crystal	space group	case	method	remark	result
orthorhombic SrNi₂Ga₂	Fddd	-	MACE-MPA-0 (machine-learned potential)	-	lowest ω_opt(Γ) (< 0 if imaginary) 53.62 cm⁻¹
orthorhombic Co₃Pt₅	Pmm2	-	EAM (force field)	-	lowest ω_opt(Γ) (< 0 if imaginary) 40.37 cm⁻¹
Mg2Cd3ZnO6	P2/m	-	SevenNet-l3i5 (machine-learned potential)	-	lowest ω_opt(Γ) (< 0 if imaginary) -79.54 cm⁻¹
tetragonal CoNi₅	P4/mmm	-	MEAM (force field)	-	lowest ω_opt(Γ) (< 0 if imaginary) 109.7 cm⁻¹
trigonal CuGe₄	P3₁21	-	PBEsol	-	lowest ω_opt(Γ) (< 0 if imaginary) 52.33 cm⁻¹
In2WBr6	Fm-3m	-	HSE06	-	lowest ω_opt(Γ) (< 0 if imaginary) -235.9 cm⁻¹
rhombohedral YNi₄SnAl₂	R3̄m	-	MACE-MPA-0 (machine-learned potential)	-	lowest ω_opt(Γ) (< 0 if imaginary) 74.44 cm⁻¹
In4NP2Sb	Pm	-	PET-MAD-S 1.6 (machine-learned potential)	-	lowest ω_opt(Γ) (< 0 if imaginary) 42.54 cm⁻¹
hexagonal Ti₄InN₂S	P6̄m2	-	HSE06	-	lowest ω_opt(Γ) (< 0 if imaginary) 81.86 cm⁻¹
LiGaGeSe4	I-4	-	MACE-MPA-0 (machine-learned potential)	-	lowest ω_opt(Γ) (< 0 if imaginary) 64.41 cm⁻¹
cubic MoCo₄Pt	F4̄3m	-	MACE-MPA-0 (machine-learned potential)	-	lowest ω_opt(Γ) (< 0 if imaginary) 40.88 cm⁻¹
cubic magnesium iron hydride (Mg₂FeH₆)	Fm3̄m	-	r2SCAN	doubtful	lowest ω_opt(Γ) (< 0 if imaginary) 195.2 cm⁻¹
cubic LiZrRhGe	F4̄3m	-	HSE06	-	lowest ω_opt(Γ) (< 0 if imaginary) 181.6 cm⁻¹
tetragonal UCoGa₅	P4/mmm	+3% strain along the [001] axis, no transverse cell relaxation	r2SCAN	-	lowest ω_opt(Γ) (< 0 if imaginary) 101.4 cm⁻¹
orthorhombic TaW₅Ti	Fmm2	-	EAM (force field)	-	lowest ω_opt(Γ) (< 0 if imaginary) 37.84 cm⁻¹
Ti4CoO8	C2/m	-	PBEsol	-	lowest ω_opt(Γ) (< 0 if imaginary) 86.52 cm⁻¹
triclinic C₁₈H₁₀Te₄	P1̄	P = 3 GPa	r2SCAN+D3(BJ)	-	lowest ω_opt(Γ) (< 0 if imaginary) 44.74 cm⁻¹
Fe5PbAl4	P4/mmm	-	SevenNet-l3i5 (machine-learned potential)	-	lowest ω_opt(Γ) (< 0 if imaginary) 46.20 cm⁻¹
trigonal Nb₁₀Si₇	P3̄1m	-	PBEsol	-	lowest ω_opt(Γ) (< 0 if imaginary) 127.4 cm⁻¹
tetragonal Cu₂CoGeTe₄	I4̄2m	-	PET-OMat-S (machine-learned potential)	not the ground state	lowest ω_opt(Γ) (< 0 if imaginary) 48.90 cm⁻¹
cubic V₃Mo₅	Im3̄m	-	PBEsol	-	lowest ω_opt(Γ) (< 0 if imaginary) 188.0 cm⁻¹
triclinic C₃H₅NSe₂	P1̄	-	rVV10	-	lowest ω_opt(Γ) (< 0 if imaginary) 35.49 cm⁻¹
potarite (PdHg)	P4/mmm	[100], [001] shear strain component = +4.5%	MACE-MPA-0 (machine-learned potential)	-	lowest ω_opt(Γ) (< 0 if imaginary) 103.8 cm⁻¹
trigonal CsGeO₆Br	P312	-	PBEsol	-	lowest ω_opt(Γ) (< 0 if imaginary) 56.31 cm⁻¹; mean electronic dielectric constant ε_∞ 3.574; long-wavelength index of refraction (isotropic average) 1.891